DFT results

PET-OMat-S (machine-learned potential) predicts that ScInAlN3 (P3m1) has an elastic stiffness constant C44 of 102.0 GPa, a ν_VRH of 0.252, a longitudinal wave velocity of the polycrystalline aggregate of 7.738 km/s, a S-wave velocity of the polycrystalline material of 4.458 km/s and an elastic Debye temperature θD of 663.0 K.
Experiment gives HfN (Fm-3m) a C44 of 150 GPa (rock salt), a Poisson's ratio of 0.25 (cubic) and a Debye temperature of 291 K (NaCl type, 298 K, diffraction, X-ray Debye-Waller factors). PBE gives B1 hafnium(III) nitride an elastic stiffness constant C44 of 113.8 GPa, a ν_VRH of 0.260, a longitudinal wave velocity of the polycrystalline aggregate of 5.880 km/s, a S-wave velocity of the polycrystalline material of 3.347 km/s and an elastic Debye temperature θD of 490.6 K.
PET-MAD-S 1.6 (machine-learned potential) gives GaAl₂P₃ (I-4m2, #119) an elastic stiffness constant C44 of 62.45 GPa, a ν_VRH of 0.249, an empirical-model Hv of 7.235 GPa, a longitudinal wave velocity of the polycrystalline aggregate of 6.991 km/s, a S-wave velocity of the polycrystalline material of 4.041 km/s and an elastic Debye temperature θD of 488.5 K.
MACE-MPA-0 (machine-learned potential) predicts that Ba₃ZrPb₂O₉ (P-3m1, #164) has an elastic stiffness constant C44 of 67.61 GPa.
MACE-MPA-0 (machine-learned potential) predicts that ScIn3O6 (R3) has an elastic stiffness constant C44 of 63.53 GPa, a ν_VRH of 0.318, a longitudinal wave velocity of the polycrystalline aggregate of 6.239 km/s, a S-wave velocity of the polycrystalline material of 3.224 km/s and an elastic Debye temperature θD of 457.8 K.
PET-OMat-S (machine-learned potential) predicts that Al₂PBi (P3m1, #156) has an elastic stiffness constant C44 of 24.72 GPa.
PET-OMat-S (machine-learned potential) predicts that Fe₆MnPt (P4/mmm, #123) has an elastic stiffness constant C44 of 105.1 GPa.
PET-OMAD-S (machine-learned potential) gives TaWMoP₃ (P3m1, #156) an elastic stiffness constant C44 of 184.0 GPa, a ν_VRH of 0.274, a longitudinal wave velocity of the polycrystalline aggregate of 5.956 km/s, a S-wave velocity of the polycrystalline material of 3.324 km/s and an elastic Debye temperature θD of 451.3 K.